- Pd5PbP in P4/mmm: PET-MAD-S 1.6 (machine-learned potential) formation energy -0.5 eV/atom
- Pd$_{5}$AuBi in #123: r2SCAN elastic constant C33 174.9 GPa, elastic constant C44 50.53 GPa, Poisson's ratio (Hill average) 0.383, longitudinal speed of sound in a polycrystal 3.900 km/s, transverse speed of sound in a polycrystal 1.699 km/s, elastic Debye temperature 219.1 K
- Ta$_{4}$CoFe$_{3}$ in #123: PET-OMat-S (machine-learned potential) shear modulus (Hill average) 62.03 GPa, Young's modulus (Hill average) 169.3 GPa, elastic constant C11 293.0 GPa, elastic constant C12 161.1 GPa, elastic constant C13 170.4 GPa, elastic constant C33 285.6 GPa
- Si2H2Cl4 in P21/c: HSE06+D3 lowest optical phonon at the zone centre (negative if imaginary) 32.16 cm⁻¹
- magnesium metavanadate in #162: RPA@r²SCAN formation energy -2.4 eV/atom; vs lab value: MgV2O6 (C2/m): formation enthalpy = -2202 kJ/mol (298 K)
- Co$_{2}$Pt$_{2}$Ni$_{3}$ in #8: HSE06 calculated band gap 0.0 eV
- FePt$_{3}$Ni$_{2}$ in #1, Cm order: r2SCAN volume 14 Å³/atom
- ordered Mg$_{0.5}$Zn$_{1.5}$RhSi in #156: r2SCAN lattice constant a 4.062 Å, lattice constant c 8.348 Å, density 6.716 g/cm³, mean distance to the nearest neighbour 2.508 Å
- VPtS$_{2}$Te$_{2}$ in #10: r²SCAN+D3(BJ) volume 23 Å³/atom
- HgPb$_{3}$Se$_{2}$Te$_{2}$ in #65, -2.4% biaxial strain in the (010) plane: vdW-DF2 (remark: doubtful) energy relative to the unstrained cell 12.85 meV/atom
- zirconium triselenide, 2D slab, +4.8% biaxial strain in its plane: PBEsol ionization energy 5.5 eV
- CdHfSi$_{2}$O$_{7}$ in #5: PBEsol volume 12 Å³/atom